Computed values

| formula | space group | case | theory | remark | result |
|---|---|---|---|---|---|
| 4H-SiC | - | vacancy-fluorine pair (V_Si–F_i), hexagonal Si site, spin moment 1 μB in charge state 0 and 2 μB in charge state -1 | DFT-HSE06 | the spin is unsure; may be a broken-symmetry spin state | transition level above valence band (0/-1) 1.87 eV; transition level below conduction band (0/-1) 1.27 eV |
| TiSi2 | Fddd | randomly placed Ag atoms on Ti sites, 2.9 per 100 lattice sites, or 9% of the Ti sites | r²SCAN on PBEsol geometries | - | density of states at the Fermi level 0.31 states/(eV atom) |
| zinc-blende ZnS | - | zinc-site ruthenium (RuZn) | DFT-HSE06 | - | distance from the Ru atom to its nearest neighbour, S (charge -1) 2.39 Å; displacement of the Ru atom from the lattice site (charge -1) 0.01 Å |
| amorphous In-Zn oxide (In:Zn = 1:2) | - | Zn atom (bonded to 5 O; 2.42 Å from the defect) at interstitial H (charge -1; as a hydroxyl; nearest metals Zn at 2.4 Å, Zn at 2.4 Å, Zn at 2.4 Å, Zn at 2.4 Å and In at 2.5 Å) | DFT-r2SCAN | not checked against measurements; a learned potential made the glass; it may ionize in a larger cell; metals trap two of the electrons, and in HSE06 such forms are almost never as stable as charge +1; without the cell's charged background, about 0.2 eV higher per unit of positive charge; with the core hole its sign may differ | initial-state Zn 1s binding-energy shift (relative to its element's mean in the defect-free film) -0.53 eV; initial-state Zn 1s binding-energy shift (relative to the same atom without the defect) 0.03 eV |
| Ge | - | carbon-oxygen pair (C_Ge–O_i), at the measured lattice, charge 0, Cs symmetry, local vibrational mode: the 3rd highest of 5 | RPBE | - | harmonic wavenumber (64-site cell, one k-point) 520 cm-1 |
| amorphous InGaZnO_x (In/Ga/Zn molar ratio 3/2/1) | - | In atom (bonded to 5 O and 1 H; to 5 O without the defect; 2.01 Å from the defect) at an O vacancy holding one H (charge +1; as H on metal; the missing O was bonded to 2 In, 1 Ga and 1 Zn; nearest metals In at 2.0 Å, In at 2.1 Å, Ga at 2.7 Å, Zn at 2.9 Å and Zn at 3.0 Å) | HSE06 on r²SCAN geometries | such values missed their lab check, which had only other elements; a learned potential made the glass | quadrupole coupling C_Q of ¹¹⁵In -156 MHz |
| 2-atom zinc cluster on the (100) surface of copper | - | lowest-energy isomer identified, without surface reaction | DFT-PBEsol | the same calculation in r2SCAN+rVV10 missed its lab check | binding energy per atom against isolated adatoms (positive if bound) 0.08 eV; energy to detach one atom as an isolated adatom 0.15 eV; energy per atom relative to the bulk metal -0.12 eV; binding energy per atom against free atoms (positive if bound) 1.71 eV |
| additional O atom in a-Ru50Zr50 | - | in one cell, at the highest saddle of the easiest endless path, with nearby atoms Zr 2.07, Zr 2.10, Ru 2.11, Ru 2.13 Å away | DFT-r2SCAN | a learned potential made the glass; no mode is imaginary here, as the unstable one also moves the host | vibrational frequency of O in the fixed host (lowest of three modes) 111 cm⁻¹; vibrational frequency of O in the fixed host (middle of three modes) 413 cm⁻¹; vibrational frequency of O in the fixed host (highest of three modes) 542 cm⁻¹ |
| free-standing (-111) slab of monoclinic (P21/c) HfO2 with 6 cation layers | - | no adsorbates, 1 Nb substituting for Hf and 1 N substituting for O per 44 Å² supercell, dopants in the second cation plane | r²SCAN+rVV10 | not checked against measurements | mean change on doping in the bond vectors of cation layer 1 (counted from the face near the dopants) 0.07 Å; mean change on doping in the bond vectors of cation layer 2 (counted from the face near the dopants) 0.09 Å; mean change on doping in the bond vectors of cation layer 3 (counted from the face near the dopants) 0.04 Å; mean change on doping in the bond vectors of cation layer 4 (counted from the face near the dopants) 0.02 Å; mean change on doping in the bond vectors of cation layer 5 (counted from the face near the dopants) 0.01 Å; mean change on doping in the bond vectors of cation layer 6 (counted from the face near the dopants) 0.00 Å |
| gaseous VCp(OH) | - | name: (cyclopentadienyl)(hydroxo)vanadium | binary-encounter-Bethe (BEB) theory on G0W0 levels//ωB97X-D3(BJ) | not checked against measurements | electron-impact ionization rate coefficient (Maxwellian electrons, kT = 2 eV) 9.4e-16 m³/s; electron-impact ionization rate coefficient (Maxwellian electrons, kT = 3 eV) 5.7e-15 m³/s; electron-impact ionization rate coefficient (Maxwellian electrons, kT = 5 eV) 3e-14 m³/s; electron-impact ionization rate coefficient (Maxwellian electrons, kT = 10 eV) 1.4e-13 m³/s |
| beta-Ga2O3 | - | beryllium-vacancy pair (BeGa–VO), with the Ga site 6-coordinated by O (⟨d⟩ = 2.00 Å) and the O site 3-coordinated by Ga (⟨d⟩ = 1.87 Å), net spin moment 1 μ_B at q = 0, 0 μ_B at q = -1, q = 0 metastable | DFT-r2SCAN | one charge is never the lowest (negative U) | mass-weighted displacement ΔQ between the charge states (0/-1) 3.04 amu^½ Å; largest displacement of an atom between the charge states (0/-1) 0.23 Å |
| amorphous In-Ga-Zn oxide (In:Ga:Zn = 2:1:2) | - | O atom (bonded to 2 In and 2 Zn; 3.43 Å from the defect) at an O vacancy with one H 2.9 Å away (charge -1; as H on metal; the missing O was bonded to 2 Ga and 1 Zn; the metals nearest to the vacant site are In at 2.1 Å, In at 2.1 Å, Zn at 2.2 Å, Zn at 3.3 Å and Ga at 3.4 Å) | DFT-r2SCAN | not checked against measurements; a learned potential made the glass; it may ionize in a larger cell; metals trap two of the electrons, and in HSE06 such forms are almost never as stable as charge +1; includes a lasting rearrangement of the glass; without the cell's charged background, about 0.2 eV higher per unit of positive charge; with the core hole its sign may differ | initial-state O 1s binding-energy shift (relative to its element's mean in the defect-free film) 0.01 eV; initial-state O 1s binding-energy shift (relative to the same atom without the defect) 0.05 eV |
| hydrogen interstitial close to the amorphous La2O3/amorphous SiO2 interface | - | depth of 4.0 Å in amorphous La2O3 from interface 1, 1 O neighbor(s) in charge state +2, 2 La neighbor(s) in charge state -1 | HISS | one site in one model; its depth differs with its charge; the same calculation in HSE06 missed its lab check | transition level above valence band of amorphous La2O3 (+1/-1) 3.75 eV |
| reaction (Cp)* → cyclo[CCHCHCHCH]* + H* on Si-terminated hexagonal MoSi2(10-11) | - | - | rev-vdW-DF2 | this method missed its lab check | activation barrier from the adsorbed reactant 1.22 eV |
| the gas-phase abstraction Si(CH3)4 + O → Si(CH2)(CH3)3 + OH | - | - | ωB97M-V//ωB97X-D3(BJ) | - | reaction enthalpy at 298 K -4.9 kJ/mol; Gibbs energy of reaction at 100 °C and 1 bar -25.4 kJ/mol; Gibbs energy of reaction at 200 °C and 1 bar -30.7 kJ/mol; Gibbs energy of reaction at 300 °C and 1 bar -36.0 kJ/mol; Gibbs energy of reaction at 400 °C and 1 bar -41.4 kJ/mol |
| the product complex of the gas-phase protolysis Ni(acac)2 + HI → Ni(acac)I + Hacac | - | triplet; Hacac: acetylacetone (enol), acac: acetylacetonate | PBE0-D3(BJ)//ωB97X-D3(BJ) | not checked against measurements; a ground state's spin is unsure | enthalpy at 298 K relative to the separated reactants -86.5 kJ/mol |